Simulation summary

ZnIr2S4 (Fd-3m, cubic) (at a temperature of 300 K) was studied in DFT-r2SCAN, where its third-order anharmonic force in classically sampled thermal configurations as a percent of the harmonic force equals 13, its percent 4-phonon contribution to τ⁻¹ of heat-carrying phonons equals 6 and its Wigner coherence term as a percentage of total κL equals 1. AgAsSeO6 (P312, trigonal) (at a temperature of 300 K) was studied in DFT-r2SCAN, where its third-order anharmonic force in classically sampled thermal configurations as a percent of the harmonic force equals 11, its percent 4-phonon contribution to τ⁻¹ of heat-carrying phonons equals 11 and its Wigner coherence term as a percentage of total κL equals 4. Within DFT-r2SCAN, NiPd3Si4 (P21/m, monoclinic) (at a temperature of 600 K) is found to have a third-order anharmonic force in classically sampled thermal configurations as a percent of the harmonic force of 27, a percent 4-phonon contribution to τ⁻¹ of heat-carrying phonons of 10 and a Wigner coherence term as a percentage of total κL of 13. trechmannite (AgAsS2) (at a temperature of 300 K) was studied in DFT-r2SCAN, where its third-order anharmonic force in classically sampled thermal configurations as a percent of the harmonic force equals 21, its percent 4-phonon contribution to τ⁻¹ of heat-carrying phonons equals 15 and its Wigner coherence term as a percentage of total κL equals 24. K2TeS3 (P21/c) (at 300 K) was studied in r2SCAN+rVV10, where its third-order anharmonic force in classically sampled thermal configurations as a percent of the harmonic force equals 24, its percent 4-phonon contribution to τ⁻¹ of heat-carrying phonons equals 12 and its Wigner coherence term as a percentage of total κL equals 24. Ag2Ga2GeO6 (C2/m, monoclinic) (at a temperature of 600 K) was studied in DFT-r2SCAN, where its third-order anharmonic force in classically sampled thermal configurations as a percent of the harmonic force equals 20, its percent 4-phonon contribution to τ⁻¹ of heat-carrying phonons equals 16 and its Wigner coherence term as a percentage of total κL equals 8. Within DFT-r2SCAN, BaGaF5 (P212121, orthorhombic) (at a temperature of 300 K) is found to have a third-order anharmonic force in classically sampled thermal configurations as a percent of the harmonic force of 20, a percent 4-phonon contribution to τ⁻¹ of heat-carrying phonons of 11 and a Wigner coherence term as a percentage of total κL of 28. Within r2SCAN+rVV10, Mn2PtSe6 (C2/m) (at 300 K) is found to have a third-order anharmonic force in classically sampled thermal configurations as a percent of the harmonic force of 18, a percent 4-phonon contribution to τ⁻¹ of heat-carrying phonons of 5 and a Wigner coherence term as a percentage of total κL of 0.00. Within DFT-r2SCAN, L1₂-ordered Pt3Ag (at a temperature of 600 K) is found to have a third-order anharmonic force in classically sampled thermal configurations as a percent of the harmonic force of 22, a percent 4-phonon contribution to τ⁻¹ of heat-carrying phonons of 16 and a Wigner coherence term as a percentage of total κL of 8. Within r2SCAN+U, schafarzikite-type MnSb2O4 (at a temperature of 600 K) is found to have a third-order anharmonic force in classically sampled thermal configurations as a percent of the harmonic force of 25, a percent 4-phonon contribution to τ⁻¹ of heat-carrying phonons of 30 and a Wigner coherence term as a percentage of total κL of 32. Within DFT-r2SCAN, SrMo2O4(AsO4)2 (P21/c, monoclinic) (at a temperature of 600 K) is found to have a third-order anharmonic force in classically sampled thermal configurations as a percent of the harmonic force of 20, a percent 4-phonon contribution to τ⁻¹ of heat-carrying phonons of 20 and a Wigner coherence term as a percentage of total κL of 51. Within r2SCAN+U, SrVO3 (P21/m) (at 600 K) is found to have a third-order anharmonic force in classically sampled thermal configurations as a percent of the harmonic force of 23, a percent 4-phonon contribution to τ⁻¹ of heat-carrying phonons of 16 and a Wigner coherence term as a percentage of total κL of 19. Within DFT-r2SCAN, FeAsSe (P21/c) (at 300 K) is found to have a third-order anharmonic force in classically sampled thermal configurations as a percent of the harmonic force of 12, a percent 4-phonon contribution to τ⁻¹ of heat-carrying phonons of 3 and a Wigner coherence term as a percentage of total κL of 1. Within DFT-r2SCAN, LaAlO3 (Imma, orthorhombic) (at a temperature of 600 K) is found to have a third-order anharmonic force in classically sampled thermal configurations as a percent of the harmonic force of 16, a percent 4-phonon contribution to τ⁻¹ of heat-carrying phonons of 15 and a Wigner coherence term as a percentage of total κL of 18. Sr2TiO3F2 (P4/nmm, tetragonal) (at a temperature of 300 K) was studied in DFT-r2SCAN, where its third-order anharmonic force in classically sampled thermal configurations as a percent of the harmonic force equals 16, its percent 4-phonon contribution to τ⁻¹ of heat-carrying phonons equals 14 and its Wigner coherence term as a percentage of total κL equals 14. Within DFT-r2SCAN, KAuO2 (Pmmm, orthorhombic) (at a temperature of 600 K) is found to have a third-order anharmonic force in classically sampled thermal configurations as a percent of the harmonic force of 22, a percent 4-phonon contribution to τ⁻¹ of heat-carrying phonons of 27 and a Wigner coherence term as a percentage of total κL of 4.